Calculated properties

r²SCAN+rVV10 predicts that the removal of one surface atom as SiF3(g) on 4H-SiC(0001), with one H on each top Si atom, after adsorbing 4.1 HF per nm² (lateral cell area of 0.98 nm²) (remark: not checked against measurements; a rebuilt layer, which a real surface needn't reach; an upper bound; on the hexagonally stacked one of this polytype's two terraces) has an energy of removal at the most favourable site found, using surface ligands where any are needed of 4.15 eV.
ωB97M-V//r²SCAN+rVV10 gives the reaction O-SiH2(NHtBu)* + H2O → O-SiH2(OH)* + tBuNH2 (co-reactant's ligand exchange; following O-H* + SiH2(NHtBu)2 → O-SiH2(NHtBu)* + tBuNH2; the grafted Si is bonded to one O of the surface) on amorphous SiO<sub>2</sub> with 4.1 OH/nm² (1.45 nm² slab cell) (remark: not checked against measurements; one patch of a glass that a learned potential made) a binding energy before reaction (negative if bound) of -0.43 eV and a reaction energy from separated reactants to separated products of -0.20 eV.
scalar-relativistic r²SCAN predicts that an isolated pair of neutral Ni and Sn atoms (lowest electronic state found, spin-unrestricted) has a number of spin-up minus spin-down electrons with the atoms 0.7 Å apart of 2, a number of spin-up minus spin-down electrons with the atoms 0.8 Å apart of 2, a number of spin-up minus spin-down electrons with the atoms 0.9 Å apart of 2, a number of spin-up minus spin-down electrons with the atoms 1 Å apart of 2, a number of spin-up minus spin-down electrons with the atoms 1.1 Å apart of 2 and a number of spin-up minus spin-down electrons with the atoms 1.2 Å apart of 2.
CCSD(T)//ωB97X-D3(BJ) predicts that the gas-phase dissociative ionization e⁻ + SiH3(OMe) → SiH2(OMe) + H⁺ + 2 e⁻ (remark: not checked against measurements) has a thermodynamic energy threshold E<sub>thr</sub> at 0 K of 17.54 eV.
RPBE//rev-vdW-DF2 gives N(CH<sub>3</sub>)<sub>2</sub> transfer from adsorbed AlH<sub>2</sub>(N(CH<sub>3</sub>)<sub>2</sub>) to the Al-terminated Al<sub>3</sub>Ta(110) surface (leaving adsorbed AlH<sub>2</sub>) an activation energy (E<sub>a</sub>) relative to the adsorbed reactant state of 0.93 eV and a transition-state level on the energy profile, with the gas-phase reactant as zero of -0.64 eV.
RPBE//rev-vdW-DF2 gives SiClF2 adsorbed on Si-terminated TaSi2(10-12) (remark: the same calculation in rev-vdW-DF2 missed its lab check) an energy of formation from HF(g), SiH<sub>4</sub>(g), HCl(g) and H<sub>2</sub>(g) of -3.11 eV.
ωB97M-V/C-PCM//B3LYP-D4 predicts that HF + Si(GeH<sub>3</sub>)<sub>2</sub>(SiH<sub>3</sub>)(SiH<sub>2</sub>OH) → SiH<sub>2</sub>F(OH) + SiH(GeH<sub>3</sub>)<sub>2</sub>(SiH<sub>3</sub>) (in water) (1 mol dm⁻³ in pure water, undissociated forms, no explicit solvent) (remark: checked against only a few measurements) has a Gibbs free energy change for the reaction at 25 °C of -139.9 kJ mol⁻¹.
optB88-vdW//rev-vdW-DF2 predicts that HF adsorbed on Ru/Si-terminated CsCl-type RuSi(110) (remark: the same calculation in rev-vdW-DF2 missed its lab check) has an energy of adsorption (negative = exothermic) of -0.20 eV.
r2SCAN gives an In atom (bonded to 6 O; 2.76 Å from the defect) at interstitial H (charge -1; as H on metal; nearest metals Zn at 1.7 Å, In at 1.8 Å, Zn at 2.5 Å, In at 2.8 Å and Zn at 3.3 Å) in amorphous In-Zn oxide (In:Zn = 1:1) (remark: not checked against measurements; a learned potential made the glass; usually not the lowest form at this charge; without the cell's charged background, about 0.2 eV higher per unit of positive charge; with the core hole its sign may differ) an initial-state In 1s core-level binding energy shift relative to the In average in the defect-free film of 0.18 eV and an initial-state In 1s core-level binding energy shift relative to the same atom in the defect-free structure of 0.06 eV.
CCSD(T)//PBE0-D3(BJ) gives the gas-phase reaction BH2(NMe2) → BH2 + NMe2 (remark: not checked against measurements) a bond dissociation enthalpy (BDE) at 298 K of 553.9 kJ mol⁻¹.
a mean-field microkinetic model on rev-vdW-DF2 (worse than guessing on published processes) predicts that thermal ALD of Mo on Mo(110) from MoOCl4, then CO (doses: 10 Pa for 2 s then 100 Pa for 10 s, with 5 s purges) (remark: this model missed its lab check; saturation is unsure, as dense layers rebuild the surface; no growth of Mo; that may be false, as this functional puts deposition too far uphill) has a net number of Mo atoms deposited per unit area per cycle at 400 °C of 0.00 atoms/nm².
rev-vdW-DF2 predicts that AlH(N(CH3)3) adsorbed on Al/Rh-terminated RhAl(110) has a shortest interfacial Al–Rh bond, adsorbate Al to surface Rh of 2.31 Å, a shortest bond from adsorbate Al to surface Al of 2.80 Å, a shortest interfacial H–Rh bond, adsorbate H to surface Rh of 1.68 Å, an adsorbate Al–N bond length of 2.02 Å, an adsorbate C–N bond length of 1.49 Å and an adsorbate Al–H bond length of 1.95 Å.
LAK on r²SCAN geometries predicts that an In atom (neighbours O at 2.06, 2.06, 2.21, 2.23 and 2.23 Å; nearest metal Zn at 3.14 Å; 5.02 Å from the defect) at an O vacancy (charge +1; the missing O was bonded to 2 Ga and 1 Zn; nearest metals Ga at 1.6 Å, Ga at 1.8 Å, Zn at 2.0 Å, Zn at 3.1 Å and Ga at 3.7 Å) in InGaZnO<sub>4</sub> in a low-density amorphous state at 5.24 g/cm³ (remark: a learned potential made the glass; this form is never the stable one in HSE06) has a s contribution to the local spin moment in the PAW sphere of 0.001 electrons, a p spin population ρ<sub>p</sub> inside the atom's PAW sphere of 0.002 electrons and a net spin of d character in the atom's projector augmented-wave sphere of 0.001 electrons.
ωB97X-D3(BJ) predicts that the product complex for MoO<sub>2</sub>Br<sub>2</sub> + Si(NH<sub>2</sub>)<sub>3</sub> → MoO<sub>2</sub>Br + SiBr(NH<sub>2</sub>)<sub>3</sub> in the gas phase (doublet; second reactant: a molecular model of a K centre, which is a threefold Si with an unpaired electron; surface modeled: silicon nitride) has a Mo–Br distance (bond broken in the reaction) of 5.18 Å, a Mo-Br Mayer bond order (bond broken by the reaction) of 0.00, a distance between the Si and Br atoms that become bonded in the reaction of 2.21 Å and a Si-Br MBO (bond formed on reaction) of 1.17.
r²SCAN+rVV10//rev-vdW-DF2 predicts that the reaction Mo((CH3)3CN)* → Mo* + (CH3)3CN* on Si-terminated Mo5Si3(110) (remark: this method puts whole depositions too far uphill) has an energy of reaction with all species adsorbed separately of 0.43 eV.
B2GP-PLYP-D3(BJ)//ωB97X-D3(BJ) gives the HfCl<sub>4</sub>⁻ + AsH<sub>3</sub> channel of dissociative attachment to HfCl<sub>4</sub>(AsH<sub>3</sub>) in the gas phase (remark: not checked against measurements) a thermodynamic energy threshold E<sub>thr</sub> at 0 K of -0.64 eV.
PBEsol with a finer k-mesh on r²SCAN+rVV10 geometries gives a short-circuited Mo(111)/wurtzite Al<sub>0.86</sub>Sc<sub>0.14</sub>N(0001)/Mo(111) capacitor (8-cation-layer monodomain film, minority cations ordered in zigzag chains, sharp interfaces, bcc Mo electrodes strained to the film lattice) (remark: the same calculation in r2SCAN+rVV10 missed its lab check; the electrode is strained by up to 5.8%; includes any change in the interface's bonding) a switching-induced shift of the electron injection barrier (P away from minus toward the electrode) of 0.25 eV.
r²SCAN-D4/SMD//B3LYP-D4 gives H<sub>3</sub>O⁺-mediated W–O bond hydrolysis in WO<sub>2</sub>(OH)–OWO<sub>2</sub>OH (WO<sub>3</sub> cluster model) in aqueous solution (with 3 extra water molecules treated explicitly, 1 mol L⁻¹ etchant, via hydrolysis) (remark: this method missed its lab check; probably too high, as the hydronium must stay beside the bond; the metal has fewer neighbors than in many solids, so may react far more easily than its film; the metal may hold too few waters; ωB97M-V's barriers on metals are below measured ones; forms with a further bridge, which can be much lower, were left out) an effective activation Gibbs energy at 25 °C (maximum rise above the lowest preceding minimum, reactants included) of 51.0 kJ mol⁻¹ and a common logarithm of the transition-state theory (TST) rate per bond per second in 1 molar etchant at 25 °C of 3.9.
ωB97M-V//ωB97X-D3(BJ) predicts that gaseous BH(OMe) (name: hydrido(methoxo)boron) has an energy of the relaxed cation relative to the cation at the neutral geometry of -1.66 eV.
r2SCAN predicts that an O atom (bonded to 1 In and 3 Zn; to 1 In and 4 Zn without the defect; 3.76 Å from the defect) at interstitial H (charge -1; as a hydroxyl; nearest metals Zn at 2.3 Å, Zn at 2.4 Å, In at 2.7 Å, Zn at 2.7 Å and Zn at 2.8 Å) in indium zinc oxide (amorphous, 1 In per 3 Zn) (remark: not checked against measurements; a learned potential made the glass; it may ionize in a larger cell; metals trap two of the electrons, and in HSE06 such forms are almost never as stable as charge +1; without the cell's charged background, about 0.2 eV higher per unit of positive charge; with the core hole its sign may differ) has an initial-state O 1s core-level binding energy shift relative to the O average in the defect-free film of -0.18 eV and an initial-state O 1s core-level binding energy shift relative to the same atom in the defect-free structure of -0.05 eV.
TASK on r²SCAN geometries predicts that InGaZnO4 (R3m) with Zr on 6.25% of the Ga sites (7.7×10²⁰ cm⁻³) (crystal with Ga and Zn in separate layers, periodic array of neutral dopants, at the undoped r2SCAN lattice, no spin-orbit coupling) (remark: not checked against measurements) has a free-electron-to-donor ratio n/N<sub>D</sub> of 1.
r²SCAN + dilute-defect thermodynamics gives CaSi in Cmcm (0.2 at.% excess Si) (remark: this method missed its lab check on diffusion in compounds; a lower path may exist; uses lower magnetic states in which it wasn't relaxed) a total effective barrier to diffusion via V_Si in the a direction at 300 °C, formation and migration included of 6.13 eV, an E<sub>a</sub> = E<sub>f</sub> + E<sub>m</sub> for diffusion along [100] mediated by Ca antisite-vacancy pairs at 300 °C, effective value of 9.96 eV, an E<sub>a</sub> = E<sub>f</sub> + E<sub>m</sub> for diffusion along [100] mediated by Si antisite-vacancy pairs at 300 °C, effective value of 0.99 eV, a Q<sub>eff</sub> for a-axis diffusion via divacancies at 300 °C, E<sub>f</sub> + E<sub>m</sub> of 4.68 eV and an effective activation energy for Si interstitial-mediated diffusion along the a axis at 300 °C (formation + migration) of 2.01 eV.
rev-vdW-DF2 predicts that the RuO(CH<sub>2</sub>CHCH<sub>2</sub>) adsorbate on Ru(0001) has a shortest bond from adsorbate Ru to surface Ru of 2.36 Å, a shortest interfacial C–Ru bond, adsorbate C to surface Ru of 2.25 Å, a shortest interfacial O–Ru bond, adsorbate O to surface Ru of 1.98 Å, a largest C-C bond length inside the adsorbate of 1.46 Å, an adsorbate Ru–C bond length of 2.08 Å and an adsorbate Ru–O bond length of 1.83 Å.
r²SCAN with spin–orbit coupling + Boltzmann transport with a constant mean free path predicts that CaGa<sub>2</sub> in P6<sub>3</sub>/mmc (r2SCAN lattice parameters and atomic positions) (remark: not checked against measurements) has a [ρ(B) − ρ(0)]/ρ(0) (orbital, B ⊥ J, mean of three axes, Bλ = 100 T nm) of 1.8 %, a [ρ(B) − ρ(0)]/ρ(0) (orbital, B ⊥ J, mean of three axes, Bλ = 1000 T nm) of 100 %, an orbital Δρ<sub>∥</sub>/ρ<sub>0</sub> averaged over three axes at Bℓ = 100 T·nm of 0.22 % and an orbital Δρ<sub>∥</sub>/ρ<sub>0</sub> averaged over three axes at Bℓ = 1000 T·nm of 5.5 %.
a collision-limit estimate on CCSD(T)//PBE0-D3(BJ) gives the gas-phase reaction Cu(hfac)(NCMe) → Cu(hfac) + MeCN (NCMe: acetonitrile, hfac: hexafluoroacetylacetonato) (remark: not checked against measurements) a log₁₀ of the upper-bound high-pressure-limit rate coefficient in s⁻¹ at 200 °C of 1.2, a log₁₀ of the upper-bound high-pressure-limit rate coefficient in s⁻¹ at 300 °C of 3.9 and a log₁₀ of the upper-bound high-pressure-limit rate coefficient in s⁻¹ at 400 °C of 5.8.
rev-vdW-DF2//r²SCAN+rVV10 predicts that Si(OEt)4 adsorbed on Si(100)-(2×1), with one F on each dimer atom (coverage 0.85 per nm², reacted: split into SiC6H15O3F (with F from the surface, unbound) and C2H5O (on Si), 1 Si-O bond opened) (remark: not checked against measurements; other products may be lower) has a ΔE<sub>ads</sub>, reactive, from the gas phase (exothermic < 0) of -0.94 eV.
transition-state theory on PBE0-D3(BJ) gives the gas-phase reaction ZnEt2 → ZnHEt + C2H4 (remark: not checked against measurements) a log10 of the first-order rate coefficient at the high-pressure limit, in s⁻¹, at 200 °C of -8.2, a log10 of the first-order rate coefficient at the high-pressure limit, in s⁻¹, at 300 °C of -4.5 and a log10 of the first-order rate coefficient at the high-pressure limit, in s⁻¹, at 400 °C of -1.9.
r2SCAN gives a single water molecule introduced into a-In<sub>2</sub>O<sub>3</sub> (remaining whole or reacting to form two -OH groups) (at a site beside a void where it rests at charge 0 as two hydroxyls, with O bonded to In at 2.16 Å, In at 2.29 Å, In at 2.31 Å, and O bonded to In at 2.12 Å, In at 2.24 Å, In at 2.63 Å, Fermi level at the conduction band minimum, against water vapour) (remark: a learned potential made the glass; not checked against measurements, and a related check on crystals missed; without dispersion; one site in one model) an E<sub>form</sub>, charge state 0 of -1.75 eV.
LAK on r²SCAN geometries gives a Zn atom (bonded to 4 O; 3.66 Å from the defect) at an O vacancy (charge +2; the missing O was bonded to 1 In, 1 Ga and 2 Zn; nearest metals Zn at 1.9 Å, Ga at 2.0 Å, In at 2.0 Å, Zn at 2.7 Å and Zn at 3.7 Å) in amorphous InGaZnO_x (In/Ga/Zn molar ratio 2/1/1) (remark: such values missed their lab check; a learned potential made the glass; includes a lasting rearrangement of the glass) a zinc-67 quadrupolar coupling C_Q of 32.6 MHz.
ωB97M-V//ωB97X-D3(BJ) gives the gas-phase dissociative ionization e⁻ + C2F3 → CF2C⁺ + F + 2 e⁻ (parent molecule: trifluorovinyl radical) (remark: not checked against measurements) a thermodynamic energy threshold E<sub>thr</sub> at 0 K of 15.12 eV.
r²SCAN on r²SCAN+rVV10 geometries predicts that a C atom (bonded to O and 2 C) of intact adsorbed hexafluoroacetylacetone (enol) on distorted cubic TaN(100) without adsorbates (adsorbed at a surface density of 0.65 × 10¹⁴ per cm²) (remark: the thin slab distorts; the surface is metastable, as it has a lower form) has a net Bader charge of the carbon atom in the ground state of 0.54 e, a final-state partial charge on C from Bader analysis, including the charge of the core hole of -0.54 e and an adsorbate Bader electron gain in the core-hole state (overstates charge transfer) of 0.84.
HSE06 on r²SCAN geometries predicts that an In atom (neighbours O at 2.03, 2.04, 2.14, 2.26 and 2.33 Å; nearest metal Zn at 2.93 Å; 2.46 Å from the defect) at an O vacancy holding one H (charge 0; as H on metal; the missing O was bonded to 3 In and 1 Zn; nearest metals Zn at 1.9 Å, In at 2.5 Å, Zn at 2.6 Å, In at 2.6 Å and In at 2.8 Å) in amorphous In-Ga-Zn oxide (In:Ga:Zn = 5:1:6) (remark: a learned potential made the glass; the structure isn't a minimum in HSE06; it may ionize in a larger cell; this form is never the stable one in HSE06) has a s contribution to the local spin moment in the PAW sphere of 0.008 electrons, a p spin population ρ<sub>p</sub> inside the atom's PAW sphere of 0.004 electrons and a net spin of d character in the atom's projector augmented-wave sphere of 0.000 electrons.